First-principles data

1. bare (0001)-oriented β-Si₃N₄ surface, C atom (in C2H5; bonded to 2 H and C, and to Si of the surface) of reacted ZnEt2 (split into C2H5Zn (on N and Si) and C2H5 (on Si)), coverage 0.67 × 10¹⁴ cm⁻²: HSE06 ΔSCF on r2SCAN+rVV10 geometries (remark: not checked against measurements; the surface is metastable, as it has a lower form; other products may be lower) core-level C 1s binding-energy shift (relative to C bonded to 2 H, C and Zn in gaseous ZnEt2) -0.45 eV
2. a-InGaZnO (In:Ga:Zn = 2:2:1), O atom (bonded to 1 In, 1 Ga and 1 Zn; 3.70 Å from the defect) at interstitial H (charge -1; as H on metal; nearest metals Ga at 1.5 Å, Ga at 2.5 Å, In at 2.6 Å, In at 3.0 Å and In at 3.1 Å): LAK on r2SCAN geometries (remark: such values missed their lab check; a learned potential made the glass; usually not the lowest form at this charge; includes a lasting rearrangement of the glass) ¹⁷O NMR quadrupolar coupling parameter C_Q 4.63 MHz